Simulation summary

ordered Sn0.375Ge0.375Si0.25 (P3m1, #156) / DFT (PBEsol) / density of states within about 0.2 eV of the Fermi energy 0.078 states/eV per atom
alpha-tin / PBE+D3(BJ)+SOC / density of states within about 0.2 eV of the Fermi energy 0.065 states/eV per atom
Hf3Zr2C5 (C2/m) / WC / density of states within about 0.2 eV of the Fermi energy 0.146 states/eV per atom
Ti3Pb (P63/mmc) / DFT-LDA / density of states within about 0.2 eV of the Fermi energy 1.129 states/eV per atom
silver antimony selenide (P4/mmm, #123), +0.75% strain applied along the [110] axis / DFT-LDA / density of states within about 0.2 eV of the Fermi energy 0.274 states/eV per atom / average vF 4.390 10⁵ m/s / total energy per atom referenced to zero strain 0.509 meV per atom / σ (uniaxial, tension positive) 0.953 GPa
Cu2 Ir1 (I4/mmm, #139), -1.5% (110) biaxial strain, out-of-plane dimension fixed / AM05 / density of states within about 0.2 eV of the Fermi energy 0.862 states/eV per atom / average vF 3.852 10⁵ m/s / total energy per atom referenced to zero strain 8.709 meV per atom / mean in-plane stress (negative in compression) -7.758 GPa
Br2 Mo1 N2 Nb1 (P-6m2, #187) / DFT-LDA / density of states within about 0.2 eV of the Fermi energy 0.882 states/eV per atom
copper stannate (R32, #155) / DFT (PBEsol) / density of states within about 0.2 eV of the Fermi energy 0.505 states/eV per atom / electron spin polarization in an energy window around EF -96.25 % / largest atomic spin magnetic moment 0.612 μB
C5 Si3 (P3m1, #156), pressurized to 2 GPa / DFT (r2SCAN) / density of states within about 0.2 eV of the Fermi energy 0.175 states/eV per atom
Cu1 Ga1 (P3m1, #156) / DFT (PBE) / density of states within about 0.2 eV of the Fermi energy 0.332 states/eV per atom / orientationally averaged unscreened plasma frequency 7.898 eV / ωp (basal plane) 8.122 eV / c-axis Drude plasma frequency 7.430 eV / direction-averaged resistivity scaling figure of merit (ρ0λ) 8.502 10⁻¹⁶ Ω m² / basal-plane ρλ 7.849 10⁻¹⁶ Ω m²
Ni1 S4 Ta2, nanosheet / DFT (PBE) / density of states within about 0.2 eV of the Fermi energy 0.530 states/eV per atom
In1 O3 Ti1 (R3c, #161) / SCAN / density of states within about 0.2 eV of the Fermi energy 0.577 states/eV per atom
C1 Nb4 O3 (Pmmm, #47) / DFT (PBE) (remark: doubtful: the k-mesh, or the interpolation on it, may be too coarse) / density of states within about 0.2 eV of the Fermi energy 0.599 states/eV per atom
Mg1 O4 Os1 Sr1 (I4mm, #107) / DFT (PBE) / density of states within about 0.2 eV of the Fermi energy 0.371 states/eV per atom
Ge2 Si2 Ti3 Zr1 (Pm, #6), -0.5% (001) biaxial strain / revPBE / density of states within about 0.2 eV of the Fermi energy 0.387 states/eV per atom
Nb1 O5 W1 (I4mm, #107) / DFT (r2SCAN) / density of states within about 0.2 eV of the Fermi energy 0.274 states/eV per atom
MgAuAl (F-43m) / DFT (PBE) / density of states within about 0.2 eV of the Fermi energy 0.409 states/eV per atom / average vF 10.08 10⁵ m/s
Si5CGe4 (R3m), +3% biaxial strain in the (0001) plane, other dimensions held / DFT (PBEsol) / density of states within about 0.2 eV of the Fermi energy 0.076 states/eV per atom / total energy per atom referenced to zero strain 21.02 meV per atom / mean in-plane stress (negative in compression) 5.607 GPa
iron(II) sulfide (P4/nmm, #129) / DFT-LDA / density of states within about 0.2 eV of the Fermi energy 0.544 states/eV per atom / average vF 3.035 10⁵ m/s
C3 Si7 (R3m, #160) / DFT (PBEsol) / density of states within about 0.2 eV of the Fermi energy 0.241 states/eV per atom
Hf2S (P63/mmc), -0.5% biaxial strain in the (11-20) plane / DFT (PBE) / density of states within about 0.2 eV of the Fermi energy 0.425 states/eV per atom / total energy per atom referenced to zero strain 0.801 meV per atom / mean in-plane stress (negative in compression) -1.234 GPa
Ag3In3Sn2 (Pmm2), at 4 GPa / TPSS / density of states within about 0.2 eV of the Fermi energy 0.360 states/eV per atom
Mo1 Te4 Ti1 (P-6m2, #187), +2% strain applied along the [1-100] axis / DFT-LDA / density of states within about 0.2 eV of the Fermi energy 0.361 states/eV per atom
Fe1 Pd1 (Pm-3m, #221), keeping the CoFe lattice / DFT-LDA / density of states within about 0.2 eV of the Fermi energy 1.503 states/eV per atom / average vF 3.300 10⁵ m/s / largest atomic spin magnetic moment 2.290 μB [measured: unstrained Fe1 Pd1 (CuAu (L1_0) type, ordered, P4/mmm): ordered moment = 2.9 μB (for Fe, extrapolated to 0 K, neutron diffraction and magnetization)]